Simulation summary

dimerized Si(100) (2×1) with a single Cl chemisorbed on every dimer atom, one impact of a neutral 25 eV Ar atom, incident along the normal, on a line that passes 1.91 Å from Si 1.2 Å below the top and 0.14 Å from Si 2.5 Å below the top, slab at 0 K, depths below the host's highest atom, negative above it | r²SCAN molecular dynamics (remark: one trajectory, not a mean) | kinetic energy of the projectile at t = 37.3 fs: 23.59 eV | kinetic energy of the projectile at t = 43.4 fs: 21.18 eV | kinetic energy of the projectile at t = 57.3 fs: 5.46 eV | kinetic energy of the projectile at t = 103.3 fs: 0.11 eV | kinetic energy of the projectile at t = 269.2 fs: 0.34 eV | kinetic energy of the projectile at t = 389.2 fs: 0.17 eV